{"formula": "Cu3TiTe2Se2", "sg": "Cmm2", "xc": "r²SCAN", "g(E_F) [per eV per atom]": 0.71}
{"formula": "YCrS3", "sg": "Pnma", "xc": "r²SCAN", "⟨V_Bader⟩(Y) [Å3]": 14.0, "⟨V_Bader⟩(Cr) [Å3]": 9.7, "⟨V_Bader⟩(S) [Å3]": 23.9}
{"formula": "CuZr4Mg", "sg": "P4/mmm, #123", "xc": "r²SCAN", "position of the reflectivity dip [nm]": 560, "reflectivity at the dip [%]": 55}
{"formula": "InHf3", "sg": "I4/mmm, #139", "xc": "r²SCAN", "⟨V_Bader⟩(Hf) [Å3]": 20.3, "⟨V_Bader⟩(In) [Å3]": 26.3}
{"formula": "GaCu3Ca2Sr2O9", "sg": "Ima2, #46", "xc": "r²SCAN", "remark": "metallic, and in good metals electrons carry most of the heat", "Pugh's ratio B/G": 1.96, "speed of longitudinal sound waves [km s⁻¹]": 6.40, "transverse wave speed c_T [km s⁻¹]": 3.53, "average speed of sound [km s⁻¹]": 3.93, "Debye temperature [K]": 505, "minimum phonon thermal conductivity [W m⁻¹ K⁻¹]": 1.4}
{"formula": "LiGdW2O8 (lithium gadolinium double tungstate)", "sg": "P-1, #2", "xc": "r²SCAN", "NN W–O separation [Å]": 1.75, "NN Li–O separation [Å]": 1.91, "NN Gd–O separation [Å]": 2.35}
{"formula": "Ba2P6O17", "sg": "P2_1/c, #14", "xc": "r²SCAN", "splitting of the top two valence bands [eV]": 0.00}
{"formula": "D019 SnMn3", "xc": "r²SCAN", "average partial charge on manganese by Bader partitioning [e]": 0.23, "average partial charge on tin by Bader partitioning [e]": -0.70}